{"formula": "SiO2 (amorphous, 4.1 surface OH per nm²)", "case": "C atom (in a molecule with no bond to the surface; bonded to 3 H and C; one of 3 alike) of intact adsorbed dicobalt hexacarbonyl tert-butylacetylene, surface concentration Γ = 0.69 nm⁻²", "xc": "r2SCAN ΔSCF on r2SCAN+rVV10 geometries", "remark": "its lab check passed, but had no case like this; one small patch, and a learned potential made the glass; the surface is metastable, as it has a lower form", "C 1s core-level binding energy (CLBE, from the surface's pre-adsorption vacuum level, aligned to one measured peak) [eV]": 289.31}
{"formula": "β-Si3N4(0001) with 6.0 NH2 and 6.0 NH per nm²", "case": "band of the bend of NH bonded to two Si (2 modes per cell) at the reacting site before the step N-H* + Si(nPr)Cl3 → N-Si(nPr)Cl2* + HCl, 1.5 nm² cell", "xc": "rev-vdW-DF2", "remark": "such values missed their lab check in r2SCAN+rVV10", "mean harmonic wavenumber weighted by IR intensity [cm^-1]": 1186}
{"formula": "gaseous GeMe2(OMe)2", "case": "name: dimethoxydimethylgermane", "xc": "binary-encounter-Bethe (BEB) theory on Hartree-Fock orbitals with an ωB97M-V threshold", "remark": "not checked against measurements", "Maxwell-averaged electron ionisation rate coefficient ⟨σv⟩ at Te = 2 eV [m³/s]": 2.4e-16, "Maxwell-averaged electron ionisation rate coefficient ⟨σv⟩ at Te = 3 eV [m³/s]": 2.3e-15, "Maxwell-averaged electron ionisation rate coefficient ⟨σv⟩ at Te = 5 eV [m³/s]": 1.7e-14, "Maxwell-averaged electron ionisation rate coefficient ⟨σv⟩ at Te = 10 eV [m³/s]": 1e-13}
{"formula": "underdense amorphous InGaZnO4 of density 4.75 g/cm³", "case": "O atom (bonded to 1 In, 1 Ga and 1 Zn; 2.66 Å from the defect) at an O vacancy holding one H (charge -1; as H on metal; the missing O was bonded to 2 In and 1 Ga; nearest metals Ga at 1.9 Å, In at 2.0 Å, In at 2.2 Å, Zn at 3.3 Å and Zn at 3.4 Å)", "xc": "LAK on r2SCAN geometries", "remark": "such values missed their lab check; a learned potential made the glass; the structure isn't a minimum in HSE06; metals trap two of the electrons, and in HSE06 such forms are almost never as stable as charge +1", "¹⁷O NMR quadrupolar coupling parameter C_Q [MHz]": 4.95}
{"formula": "HF/MgO(100) (11.4 molecules nm⁻² adsorbed on the clean surface)", "case": "lateral cell area of 1.41 nm²", "xc": "r2SCAN+rVV10", "remark": "a rebuilt layer, which a real surface needn't reach; from a provisional projection", "average Mg-O back-bond ICOHP before surface modification (bonds that stay intact, surface Mg that receives 1 added F) [eV]": -1.41, "average Mg-O back-bond ICOHP after surface modification (unbroken bonds, surface Mg with 1 added F) [eV]": -1.43}
{"formula": "SiO2-on-Si(001) system compressed by 1.5% along both in-plane axes", "case": "Si atom (bonded to 1 H at 1.60 Å and 3 Si at 2.32 to 2.33 Å; bonded to the added H; 8.7 Å into the Si from the interface) at interstitial H (charge +1; 8.1 Å into the Si from the interface) in a stack", "xc": "HSE06 ΔSCF", "remark": "atoms' shifts narrowly missed their lab check; one small model of the interface; the frozen core made Si's shifts 12% too large in test molecules", "Si 2p binding energy shift with respect to the same atom without the defect [eV]": 1.13}
{"formula": "slab model of the monoclinic ZrO2 (100) surface (P21/c, free-standing, 6 cation layers)", "case": "1 NH3 adsorbed on each surface per 28 Å² cell", "xc": "one-shot HSE06 on r2SCAN+rVV10 orbitals and geometries", "remark": "this method missed its lab check; sensitive to the arrangement of H; the k-mesh can miss a band edge", "E_vac − E_VBM(bulk) averaged over both surfaces [eV]": 6.57}
{"formula": "Rh2Si", "sg": "#62", "case": "Si-rich by 0.2 at.%", "xc": "RPBE + transition-state theory with r2SCAN vibrations", "remark": "the same calculation in r2SCAN missed its lab check on diffusion in compounds; a lower path may exist", "Arrhenius activation energy of the c-axis mass-transport diffusion coefficient of Rh (not the tracer coefficient) at 300 °C [eV]": 1.25, "log10 D_Rh (cm²/s) at 100 °C, ∥ c, net transport, not tracer": -22.4, "log10 D_Rh (cm²/s) at 300 °C, ∥ c, net transport, not tracer": -16.4, "log10 D_Rh (cm²/s) at 400 °C, ∥ c, net transport, not tracer": -14.8}
{"formula": "GaMe3 adsorbed on bare Ru(0001)", "case": "coverage 0.99 per nm², intact", "xc": "rev-vdW-DF2", "remark": "the same calculation in r2SCAN+rVV10 missed its lab check; at best metastable, as a reacted form is lower in r2SCAN+rVV10", "Ead (negative values indicate attraction to the surface) [eV]": -1.47}
{"formula": "amorphous HfO2 with 6.7 OH per nm²", "case": "reaction HfCl4 → HfCl3* + Cl* at a full inhibitor layer of iodoethane (bound by EtI → C2H5* + I*; 1.7 per nm²), less one molecule per cell,, 1.19 nm² cell, gas at 10 Pa", "xc": "transition-state theory on r2SCAN+rVV10", "remark": "not checked against measurements; one patch of a glass that a learned potential made; with estimated vibrations", "log10 of the prefactor of the reaction from the adsorbed state in s⁻¹ at 250 °C": 12.6, "log k (base 10, k in s⁻¹) for the surface reaction from the adsorbed state at 250 °C": -0.8}
{"formula": "single Rh adatom at a B-type step on Rh(111) with 50% W in the edge row, at every other site", "xc": "r2SCAN+rVV10", "remark": "the slab's magnetism may be an artefact; the added element's arrangement is assumed", "E_step − E_terrace (adatom at the lower step edge) [eV]": -1.327}
{"formula": "bare Cu(111)", "case": "ordered monolayer of the phosphonic acid C6H6F9O3P (R-PO(OH)2 → RPO3H* + ½ H2, R = 1H,1H,2H,2H-perfluorohexyl)", "xc": "rev-vdW-DF2", "remark": "not checked against measurements; a small difference, which magnifies errors", "grafting energy per additional molecule between grafting densities of 2.60 and 3.04 nm⁻² (negative = favourable) [eV]": -3.4, "grafting energy per additional molecule between grafting densities of 3.04 and 3.64 nm⁻² (negative = favourable) [eV]": -1.8}
{"formula": "gas-phase reaction MoO2Br2 + SiF(OH)(OSiH3)2 → MoO(OSiF(OSiH3)2)(OH)Br2", "case": "second reactant: a molecular model of a silanol beside a fluoride; surface modeled: silica", "xc": "ωB97X-D3(BJ)", "S(TS) − S(separated reactants) at 298 K and 1 bar on the singlet spin surface [J/(mol K)]": -231.0, "ΔZPE‡ (singlet, relative to separated reactants) [kJ mol⁻¹]": -2.9}
{"formula": "elementary step SiF3CH3* + * → SiF2CH3* + F* on TaSi2(10-12) with Si termination", "xc": "rev-vdW-DF2", "remark": "this method missed its lab check", "activation energy (Ea) relative to the adsorbed reactant state [eV]": 0.85, "apparent activation barrier, referenced to the gas-phase reactant [eV]": 0.54}
{"formula": "reaction Hdmap* → dmap* + H* on Ni/Si-terminated NiSi(111)", "case": "Hdmap: 1-dimethylamino-2-propanol, dmap: 1-dimethylamino-2-propoxide", "xc": "harmonic transition-state theory on rev-vdW-DF2", "remark": "this method missed its lab check on barriers", "log10 of the forward rate constant in s⁻¹ at 200 °C": 9.3, "log10 of the forward rate constant in s⁻¹ at 300 °C": 9.7, "log10 of the forward rate constant in s⁻¹ at 400 °C": 10.0, "common logarithm of the rate constant of the back reaction in s⁻¹ per site, at 300 °C and unit coverages": -2.5, "log10 of the reactive sticking coefficient at 300 °C": 0.0}
{"formula": "CN on HfN(100) with mixed Hf/N termination", "case": "simulation cell of 1.03 nm² in the surface plane", "xc": "rev-vdW-DF2", "electron work function at a surface coverage of 1.0 nm⁻² [eV]": 3.44, "mean atoms-in-molecules (Bader) net charge per adsorbate at 1.0 per square nanometre [e]": -0.87, "electron work function at a surface coverage of 2.9 nm⁻² [eV]": 4.56, "mean atoms-in-molecules (Bader) net charge per adsorbate at 2.9 per square nanometre [e]": -0.80, "electron work function at a surface coverage of 3.9 nm⁻² [eV]": 5.00, "mean atoms-in-molecules (Bader) net charge per adsorbate at 3.9 per square nanometre [e]": -0.77}